First-principles data

MnBiVO5 [P1], Ag substituting for Mn, 1 in 4
functional: PBEsol
total spin moment m_s of the cell: 4 μB
maximum spin magnetic moment on a single atom: 3.974 μB

MnN2Cl2 [C2/m], neutral Cl-on-N antisite, 35-atom cell
functional: MS0
remark: not the ground state
total spin moment m_s of the cell: 37 μB
maximum spin magnetic moment on a single atom: 4.561 μB